Calculated properties

At the r2SCAN level, Sr2Nb2O7 [Cmcm] shows a D_calc of 5.095 g/cm³, an average nearest-neighbor distance ⟨dNN⟩ of 2.043 Å, a length of lattice vector a of 3.969 Å, a unit-cell parameter b of 27.20 Å, a unit-cell edge length c of 5.711 Å and a mean interatomic distance between niobium and its 6 nearest neighbouring atoms of 1.999 Å. In the lab, Sr2Nb2O7 (Cmc21) shows a density of 5.1 g/cm³ (X-ray density).
At the PBEsol level, Cs4IrS3O [P1] (remark: not the ground state) shows a D_calc of 4.960 g/cm³, an average nearest-neighbor distance ⟨dNN⟩ of 2.570 Å, a length of lattice vector a of 6.684 Å, a unit-cell parameter b of 6.731 Å, a unit-cell edge length c of 6.860 Å and a mean shortest distance from O to any other atom of 1.875 Å.
At the r2SCAN level, MoRh8 [I4/mmm] shows a D_calc of 12.23 g/cm³, an average nearest-neighbor distance ⟨dNN⟩ of 2.659 Å, a length of lattice vector a of 8.094 Å, a unit-cell edge length c of 3.812 Å and a mean interatomic distance between rhodium and its 12 nearest neighbouring atoms of 2.700 Å.
According to HSE06, InGa2Al2BAs6 [Cm] has a D_calc of 4.830 g/cm³, an average nearest-neighbor distance ⟨dNN⟩ of 2.346 Å, a length of lattice vector a of 20.56 Å, a unit-cell parameter b of 3.949 Å, a unit-cell edge length c of 6.883 Å and a lattice angle β of the conventional cell of 108.9 degrees.
At the r2SCAN level, Sc2SbAsO8 [P-1] shows a D_calc of 5.150 g/cm³, an average nearest-neighbor distance ⟨dNN⟩ of 1.901 Å, a length of lattice vector a of 4.660 Å, a unit-cell parameter b of 5.492 Å, a unit-cell edge length c of 5.583 Å and a mean interatomic distance between antimony and its 6 nearest neighbouring atoms of 1.986 Å.
According to r2SCAN, Bi3AsSe3O4 [Amm2] has a D_calc of 7.793 g/cm³, an average nearest-neighbor distance ⟨dNN⟩ of 2.288 Å, a length of lattice vector a of 8.158 Å, a unit-cell parameter b of 3.853 Å, a unit-cell edge length c of 13.60 Å and a mean interatomic distance between bismuth and its 4 nearest neighbouring atoms of 2.436 Å.
According to r2SCAN, NbCoSi [P-62m] has a D_calc of 7.520 g/cm³, an average nearest-neighbor distance ⟨dNN⟩ of 2.434 Å, a length of lattice vector a of 6.155 Å, a unit-cell edge length c of 3.633 Å and a mean interatomic distance between cobalt and its 12 nearest neighbouring atoms of 2.645 Å.
At the r2SCAN level, KRb3AuBr2Cl [Pm] shows a D_calc of 3.655 g/cm³, an average nearest-neighbor distance ⟨dNN⟩ of 3.338 Å, a length of lattice vector a of 8.301 Å, a unit-cell parameter b of 4.787 Å, a unit-cell edge length c of 8.330 Å and a lattice angle β of the conventional cell of 109.3 degrees.
According to HSE06, BaSr3O4 [Amm2] has a D_calc of 4.053 g/cm³, an average nearest-neighbor distance ⟨dNN⟩ of 2.427 Å, a length of lattice vector a of 4.113 Å, a unit-cell parameter b of 9.514 Å, a unit-cell edge length c of 9.719 Å and a mean interatomic distance between barium and its 4 nearest neighbouring atoms of 2.539 Å.
According to HSE06, SnGe2SiSe4S4 [P2] has a D_calc of 3.721 g/cm³, an average nearest-neighbor distance ⟨dNN⟩ of 2.252 Å, a length of lattice vector a of 5.783 Å, a unit-cell parameter b of 9.425 Å, a unit-cell edge length c of 6.027 Å and a lattice angle β of the conventional cell of 90.24 degrees.
According to r2SCAN, Nb3Ge [Cmcm] has a D_calc of 8.527 g/cm³, an average nearest-neighbor distance ⟨dNN⟩ of 2.769 Å, a length of lattice vector a of 6.066 Å, a unit-cell parameter b of 9.544 Å, a unit-cell edge length c of 4.727 Å and a mean interatomic distance between niobium and its 11 nearest neighbouring atoms of 2.896 Å. In the lab, Nb3Ge (β-W type, Pm-3n) shows a density of 8.47 g/cm³ (X-ray density).
According to PBEsol, MgZnAl4O8 [Amm2] has a D_calc of 4.474 g/cm³, an average nearest-neighbor distance ⟨dNN⟩ of 1.907 Å, a length of lattice vector a of 9.437 Å, a unit-cell parameter b of 2.784 Å, a unit-cell edge length c of 9.199 Å and a mean interatomic distance between magnesium and its 6 nearest neighbouring atoms of 2.142 Å.
According to r2SCAN, In3AlP2Sb2 [Cmm2] has a D_calc of 4.897 g/cm³, an average nearest-neighbor distance ⟨dNN⟩ of 2.554 Å, a length of lattice vector a of 8.608 Å, a unit-cell parameter b of 8.687 Å, a unit-cell edge length c of 6.138 Å and a mean interatomic distance between antimony and its 4 nearest neighbouring atoms of 2.747 Å.
According to r2SCAN+D3(BJ), Pt5PdTe6S6 [Cm] has a D_calc of 8.593 g/cm³, an average nearest-neighbor distance ⟨dNN⟩ of 2.525 Å, a length of lattice vector a of 6.546 Å, a unit-cell parameter b of 11.34 Å, a unit-cell edge length c of 10.84 Å and a lattice angle β of the conventional cell of 101.6 degrees.
At the PBEsol level, CdPbSn2Be2Se6 [Pm] shows a D_calc of 5.708 g/cm³, an average nearest-neighbor distance ⟨dNN⟩ of 2.523 Å, a length of lattice vector a of 8.475 Å, a unit-cell parameter b of 3.913 Å, a unit-cell edge length c of 9.292 Å and a lattice angle β of the conventional cell of 97.97 degrees.
At the PBEsol level, LiY3 [P6_3/mmc] shows a D_calc of 3.970 g/cm³, an average nearest-neighbor distance ⟨dNN⟩ of 3.385 Å, a length of lattice vector a of 6.941 Å, a unit-cell edge length c of 5.486 Å, a mean interatomic distance between lithium and its 12 nearest neighbouring atoms of 3.428 Å and a mean interatomic distance between yttrium and its 12 nearest neighbouring atoms of 3.436 Å.
At the PBEsol level, CuAgZnSiTe4 [C2] shows a D_calc of 5.847 g/cm³, an average nearest-neighbor distance ⟨dNN⟩ of 2.574 Å, a mean interatomic distance between copper and its 4 nearest neighbouring atoms of 2.531 Å and a mean interatomic distance between silver and its 4 nearest neighbouring atoms of 2.703 Å.
At the r2SCAN level, RaI2Br2 [P1] shows a D_calc of 5.135 g/cm³, an average nearest-neighbor distance ⟨dNN⟩ of 3.013 Å, a length of lattice vector a of 5.565 Å, a unit-cell parameter b of 8.689 Å, a unit-cell edge length c of 9.048 Å and a mean shortest distance from I to any other atom of 3.021 Å.
At the r2SCAN level, Ti4Hf2Ir4Co2AlGa3 [Fmm2] shows a D_calc of 11.67 g/cm³, an average nearest-neighbor distance ⟨dNN⟩ of 2.636 Å, a length of lattice vector a of 7.916 Å, a unit-cell parameter b of 7.937 Å, a mean interatomic distance between aluminum and its 13 nearest neighbouring atoms of 2.802 Å and a mean interatomic distance between gallium and its 13 nearest neighbouring atoms of 2.811 Å.
At the r2SCAN level, La2PdPtPAsO2 [Pmm2] shows a D_calc of 8.116 g/cm³, an average nearest-neighbor distance ⟨dNN⟩ of 2.406 Å, a mean interatomic distance between palladium and its 4 nearest neighbouring atoms of 2.447 Å and a mean interatomic distance between platinum and its 4 nearest neighbouring atoms of 2.447 Å.
According to r2SCAN, MgCuSiO4 [Imma] has a D_calc of 4.443 g/cm³, an average nearest-neighbor distance ⟨dNN⟩ of 1.836 Å, a length of lattice vector a of 5.513 Å, a unit-cell parameter b of 5.833 Å, a unit-cell edge length c of 8.365 Å and a mean interatomic distance between silicon and its 6 nearest neighbouring atoms of 1.813 Å.
At the PBEsol level, Ag2HgSnSeSTe2 [Cm] shows a D_calc of 6.436 g/cm³, an average nearest-neighbor distance ⟨dNN⟩ of 2.578 Å, a mean interatomic distance between selenium and its 4 nearest neighbouring atoms of 2.642 Å and a mean interatomic distance between sulfur and its 4 nearest neighbouring atoms of 2.524 Å.
At the r2SCAN level, In6P4SbAs [Pm] shows a D_calc of 5.061 g/cm³, an average nearest-neighbor distance ⟨dNN⟩ of 2.590 Å, a length of lattice vector a of 6.033 Å, a unit-cell parameter b of 4.275 Å, a unit-cell edge length c of 12.84 Å and a lattice angle β of the conventional cell of 90.01 degrees.
According to PBEsol, Ni5Cu2 [C2/m] has a D_calc of 9.403 g/cm³, an average nearest-neighbor distance ⟨dNN⟩ of 2.442 Å, a length of lattice vector a of 10.75 Å, a unit-cell parameter b of 2.462 Å, a unit-cell edge length c of 6.054 Å and a lattice angle β of the conventional cell of 112.0 degrees.
At the HSE06+D3 level, ordered TiSe2.5S0.5 [Pm] shows a D_calc of 5.156 g/cm³, an average nearest-neighbor distance ⟨dNN⟩ of 2.393 Å, a length of lattice vector a of 5.211 Å, a unit-cell parameter b of 3.509 Å, a unit-cell edge length c of 9.283 Å and a lattice angle β of the conventional cell of 97.43 degrees.
According to r2SCAN, Zr2Co2Zn [C2/m] has a D_calc of 7.788 g/cm³, an average nearest-neighbor distance ⟨dNN⟩ of 2.465 Å and a mean interatomic distance between zirconium and its 15 nearest neighbouring atoms of 2.989 Å.
According to r2SCAN, Hf5W [Cmmm] has a D_calc of 14.09 g/cm³, an average nearest-neighbor distance ⟨dNN⟩ of 2.878 Å, a length of lattice vector a of 4.901 Å, a unit-cell parameter b of 15.31 Å, a unit-cell edge length c of 3.380 Å and a mean interatomic distance between hafnium and its 12 nearest neighbouring atoms of 3.154 Å.
At the HSE06 level, YSc3Rh4Te4 [P-43m] shows a D_calc of 7.566 g/cm³, an average nearest-neighbor distance ⟨dNN⟩ of 2.715 Å, a length of lattice vector a of 6.312 Å, a mean interatomic distance between scandium and its 4 nearest neighbouring atoms of 2.715 Å and a mean interatomic distance between yttrium and its 4 nearest neighbouring atoms of 2.789 Å.
At the HSE06 level, InAsS3 [Immm] shows a D_calc of 3.445 g/cm³, an average nearest-neighbor distance ⟨dNN⟩ of 2.362 Å, a length of lattice vector a of 7.266 Å, a unit-cell parameter b of 8.144 Å, a unit-cell edge length c of 9.315 Å and a mean interatomic distance between arsenic and its 4 nearest neighbouring atoms of 2.174 Å.
According to r2SCAN, Cu4Hg2SiGeS4Se4 [P1] has a D_calc of 5.886 g/cm³, an average nearest-neighbor distance ⟨dNN⟩ of 2.306 Å, a length of lattice vector a of 6.629 Å, a unit-cell parameter b of 6.689 Å, a unit-cell edge length c of 7.965 Å and a mean interatomic distance between germanium and its 4 nearest neighbouring atoms of 2.323 Å.
According to r2SCAN+D3(BJ), HfSnTaSe6 [R3] has a D_calc of 6.953 g/cm³, an average nearest-neighbor distance ⟨dNN⟩ of 2.616 Å, a length of lattice vector a of 6.555 Å, a unit-cell edge length c of 18.33 Å, a mean interatomic distance between hafnium and its 6 nearest neighbouring atoms of 2.665 Å and a mean interatomic distance between tin and its 6 nearest neighbouring atoms of 2.763 Å.
At the HSE06 level, CsTaAsPO8 [Cm] shows a D_calc of 4.233 g/cm³, an average nearest-neighbor distance ⟨dNN⟩ of 1.755 Å, a length of lattice vector a of 8.841 Å, a unit-cell parameter b of 5.349 Å, a unit-cell edge length c of 9.100 Å and a lattice angle β of the conventional cell of 93.03 degrees.